{"formula": "ordered Mg0.5Zn0.5Se", "sg": "No. 156", "case": "(11-20) slab, film thickness 4.1 Å", "xc": "DFT-PBE", "average distance from each atom to its closest neighbor [angstrom]": 2.432, "vertical distance between the film's topmost and bottommost nuclei [angstrom]": 2.554, "closest atom–atom distance [angstrom]": 2.404}
{"formula": "CrPSe4", "sg": "No. 12", "case": "atomically thin sheet, 2 layers thick", "xc": "rev-vdW-DF2", "average distance from each atom to its closest neighbor [angstrom]": 2.290, "vertical distance between the top and bottom atoms [angstrom]": 10.18, "average interlayer spacing [angstrom]": 6.338}